{"formula": "reaction Sc(Me-amd)Cp2(g) + 3/2 SiH3N(CH3)2(g) → ScSi(s) + 27/4 C2H4(g) + 7/2 HCN(g) + 1/2 SiH4(g)", "case": "Me-amd: N,N'-dimethylacetamidinate", "xc": "CCSD(T) with measured sublimation enthalpies and rev-vdW-DF2's formation energy of the solid", "reaction enthalpy at 298 K [eV]": 8.76}
{"formula": "the reaction Ni(acac)2(g) + 13/11 SiH4(g) → Ni(s) + 13/11 SiH3OC(CH3)(CHC(CH3)(O))(g) + 4/11 CH3C(CH2)OH(g) + 13/11 C2H4(g) + 7/11 CO2(g)", "case": "acac: acetylacetonate", "xc": "CCSD(T) with measured sublimation enthalpies", "reaction enthalpy at 298 K [eV]": 0.18}